First-principles data

MgAl2O4 spinel (Fd-3m), Se substituting for O, 1 in 32 by LDA → theoretical largest energy gap near the Fermi level 3.748 eV, theoretical gap between the highest occupied and lowest unoccupied levels 3.748 eV